Crystal & Symmetry & Functional & Result \\
\hline
tetragonal Ba$_{5}$In$_{3}$ & P4/ncc & r2SCAN & volume 46.0 Å³/atom \\
tetragonal BaRhIrAs$_{2}$ & I$\bar{4}$m2 & r2SCAN & absorption cross section per unit volume of a small sphere in water from 400 to 700 nm 16 μm²/μm³; absorption cross section per unit volume of a small sphere in water from 700 to 1350 nm 9.1 μm²/μm³ \\
monoclinic Rb$_{2}$KPaCl$_{8}$ & P2/m & r2SCAN+rVV10 & mean Rb Bader volume 28.7 Å³; mean K Bader volume 23.7 Å³; mean Pa Bader volume 17.6 Å³; mean Cl Bader volume 35.0 Å³ \\
triclinic TlIrH$_{2}$Cl$_{8}$ & P$\bar{1}$ & r2SCAN+rVV10 & closest H–Cl contact distance 1.46 Å; closest Ir–Cl contact distance 2.33 Å; closest Tl–Cl contact distance 2.60 Å \\